Computed values

unimolecular decomposition CF₃⁻ → F⁻ + CF₂ in vacuum by ωB97M-V//ωB97X-D3(BJ) (remark: not checked against measurements) -> energy of dissociation at 0 K 2.03 eV
gas-phase dissociation AlMe2(OiPr)⁺ → AlMe2 + OiPr⁺ (rearranged) by ωB97M-V//ωB97X-D3(BJ) (remark: not checked against measurements) -> energy of dissociation at 0 K 1.74 eV
gas-phase dissociation Zn(Me-amd)⁻ (rearranged) → Zn + Me-amd⁻, Me-amd: N,N'-dimethylacetamidinato by ωB97M-V//ωB97X-D3(BJ) (remark: not checked against measurements) -> energy of dissociation at 0 K 0.80 eV
gas-phase dissociation Zn(OH)(hfac)⁻ → Zn(hfac)⁻ + OH, hfac: hexafluoroacetylacetonato by ωB97M-V//ωB97X-D3(BJ) (remark: not checked against measurements) -> energy of dissociation at 0 K 3.72 eV
Rh(SiH₃)(CO)⁻(g) → Rh(CO)(g) + SiH₃⁻(g) by ωB97M-V//ωB97X-D3(BJ) (remark: not checked against measurements; unsure, as CCSD(T) disagrees) -> energy of dissociation at 0 K 2.71 eV
unimolecular decomposition of the isolated Pd(PF₃)₂ cation to Pd(PF₃) + PF₃⁺ by ωB97M-V//ωB97X-D3(BJ) (remark: not checked against measurements) -> energy of dissociation at 0 K 4.23 eV
gas-phase dissociation OsMe3⁺ → OsMe2⁺ + CH3 by ωB97M-V//ωB97X-D3(BJ) (remark: not checked against measurements) -> energy of dissociation at 0 K 2.94 eV
gas-phase dissociation AlBr3(SMe2)⁻ (in loosely held pieces) → AlBr2(SMe2)⁻ + Br by ωB97M-V//ωB97X-D3(BJ) (remark: not checked against measurements) -> energy of dissociation at 0 K 3.72 eV
RuH(CO)₃⁻ + H dissociation channel of isolated RuH₂(CO)₃⁻ by ωB97M-V//ωB97X-D3(BJ) (remark: not checked against measurements) -> energy of dissociation at 0 K 2.47 eV
gas-phase dissociation HfMe2⁻ → HfMe + CH3⁻ by ωB97M-V//ωB97X-D3(BJ) (remark: not checked against measurements) -> energy of dissociation at 0 K 3.29 eV
gas-phase dissociation Sn(allyl)Me3⁺ → Sn(allyl)Me2⁺ + CH3 by ωB97M-V//ωB97X-D3(BJ) (remark: not checked against measurements) -> energy of dissociation at 0 K 1.45 eV
removal of one neutral bromine atom from RuCl₃Br⁺ in vacuum to leave RuCl₃⁺ by ωB97M-V//ωB97X-D3(BJ) (remark: not checked against measurements) -> energy of dissociation at 0 K 1.87 eV
gas-phase dissociation GaMe(OH)⁻ → Ga(OH) + CH3⁻ by ωB97M-V//ωB97X-D3(BJ) (remark: not checked against measurements) -> energy of dissociation at 0 K 2.16 eV
the gas-phase dissociation Rh(hfac)(cod)⁺ → Rh(hfac) + cod⁺, cod: 1,5-cyclooctadiene, hfac: hexafluoroacetylacetonato by ωB97M-V//ωB97X-D3(BJ) (remark: not checked against measurements; a ground state's spin is unsure) -> energy of dissociation at 0 K 4.62 eV
gas-phase dissociation CH2SiH3⁺ (rearranged) → SiH3⁺ + CH2, parent molecule: silylmethyl radical by ωB97M-V//ωB97X-D3(BJ) (remark: not checked against measurements) -> energy of dissociation at 0 K 5.33 eV
gas-phase dissociation HfMeCl⁻ → HfCl⁻ + CH3 by ωB97M-V//ωB97X-D3(BJ) (remark: not checked against measurements) -> energy of dissociation at 0 K 3.54 eV
gas-phase dissociation AsMe2⁻ → AsMe⁻ + CH3 by ωB97M-V//ωB97X-D3(BJ) (remark: not checked against measurements) -> energy of dissociation at 0 K 2.48 eV
GaF(NH₂)⁻ + F dissociation channel of isolated GaF₂(NH₂)⁻ by ωB97M-V//ωB97X-D3(BJ) (remark: not checked against measurements) -> energy of dissociation at 0 K 4.22 eV
the gas-phase dissociation SiHMeCl2⁺ → SiHCl2 + CH3⁺ by ωB97M-V//ωB97X-D3(BJ) (remark: not checked against measurements) -> energy of dissociation at 0 K 3.19 eV
W(CO)(NO)⁺ → W(NO)⁺ + CO (gas phase) by ωB97M-V//ωB97X-D3(BJ) (remark: not checked against measurements; unsure, as CCSD(T) disagrees; a ground state's spin is unsure; spin-contaminated) -> energy of dissociation at 0 K 2.12 eV
unimolecular decomposition of the isolated GaH(AsH₃) cation to GaH + AsH₃⁺ by ωB97M-V//ωB97X-D3(BJ) (remark: not checked against measurements) -> energy of dissociation at 0 K 2.41 eV
IrCl(CO)⁺ → IrCl⁺ + CO (gas phase) by ωB97M-V//ωB97X-D3(BJ) (remark: not checked against measurements) -> energy of dissociation at 0 K 2.19 eV
gas-phase dissociation HfEt(NMe2)2⁻ → Hf(NMe2)2⁻ + C2H5 by ωB97M-V//ωB97X-D3(BJ) (remark: not checked against measurements; more diffuse functions might bind the anion more) -> energy of dissociation at 0 K 2.92 eV
the gas-phase dissociation NbO(OH)⁻ → NbO + OH⁻ by ωB97M-V//ωB97X-D3(BJ) (remark: not checked against measurements; a ground state's spin is unsure) -> energy of dissociation at 0 K 4.06 eV